When the reaction O-H* + Hf(MeCp)2Me2 → O-Hf(MeCp)Me2* + MeCpH (Hf(MeCp)2Me2 = dimethylbis(methylcyclopentadienyl)hafnium) at a full inhibitor layer of acetylacetone (enol) (bound by Hacac + OH* → C5H7O2* + H2O; 3.3 per nm²) on amorphous HfO2 with 6.7 OH per nm² (1.19 nm² cell) is calculated with ωB97M-V//r²SCAN+rVV10 (remark: not checked against measurements; from a constrained structure, not a true saddle; one patch of a glass that a learned potential made), the TS energy relative to separated reactants is 4.09 eV, the ΔE‡ (from the adsorbed state) is 4.92 eV and the TS energy on the inhibited surface relative to that on the uninhibited surface, each at its best site is 4.00 eV.
When tricarbonyl(1,3-cyclohexadiene)ruthenium adsorbed on a full inhibitor layer of ethanol (bound by EtOH → C2H5O* + ½ H2; 6.7 per nm²) on clean TiN(100) (1.78 nm² surface unit cell, gas-phase pressure of 10 Pa) is calculated with transition-state theory on rev-vdW-DF2//r²SCAN+rVV10 (remark: not checked against measurements; its electronic state is in doubt; with estimated vibrations), the lg θ_eq for molecular adsorption at 250 °C, with no reactions considered is -11.2.